Simulation summary

- gas-phase dissociation Ti(SMe)4⁻ → Ti(SMe)3⁻ (rearranged) + SMe: ωB97M-V//ωB97X-D3(BJ) (remark: not checked against measurements; far from the other functionals) dissociation energy at 0 K 3.48 eV
- the gas-phase dissociation NbF4(NCO)⁻ → NbF3(NCO)⁻ + F: ωB97M-V//ωB97X-D3(BJ) (remark: not checked against measurements; a ground state's spin is unsure; spin-contaminated) dissociation energy at 0 K 5.76 eV
- loss of Cl⁻ from gaseous CFCl2Br⁻ to give CFClBr: ωB97M-V//ωB97X-D3(BJ) (remark: not checked against measurements) dissociation energy at 0 K 0.86 eV
- gas-phase dissociation TiCpMe3⁺ (rearranged) → TiCpMe2⁺ + CH3: ωB97M-V//ωB97X-D3(BJ) (remark: not checked against measurements) dissociation energy at 0 K 2.78 eV